{"formula": "C6H2N14O4", "sg": "P21/c", "xc": "r2SCAN+rVV10 shifted to the HSE06 gap", "absorption threshold for vertical transitions at α = 1 μm⁻¹ [eV]": 3.50, "calculated offset of the absorption onset above the band gap [eV]": 0.13, "absorption threshold for vertical transitions at α = 10 μm⁻¹ [eV]": 3.57, "optical absorption coefficient for vertical transitions at a wavelength of 589 nm [per μm]": 0.00, "ideal solar cell efficiency for a 0.5 μm thick absorber with direct absorption only [%]": 1.2}
{"formula": "monoclinic La6Bi3SbTe2", "sg": "No. 12", "xc": "r2SCAN+rVV10", "average Bader volume per La atom [Å^3]": 24.9, "average Bader volume per Bi atom [Å^3]": 46.4, "average Bader volume per Sb atom [Å^3]": 45.4, "average Bader volume per Te atom [Å^3]": 44.3}
{"formula": "orthorhombic Pt5Cu2Ga intermetallic", "sg": "No. 55", "xc": "r²SCAN", "Vzz at the Cu nucleus [×10²¹ V/m²]": 1.08, "Cu-site field-gradient asymmetry parameter": 0.59, "absolute value of the nuclear quadrupole coupling constant of copper [MHz]": 5.75, "highest nuclear quadrupole resonance frequency of copper [MHz]": 3.04, "Vzz at the Ga nucleus [×10²¹ V/m²]": 4.51, "Ga-site field-gradient asymmetry parameter": 0.75}
{"formula": "monoclinic potassium strontium tantalum sulfide KSrTaS4", "sg": "No. 11", "xc": "r2SCAN+SOC", "electronic band gap at the r2SCAN+SOC level [eV]": 2.78}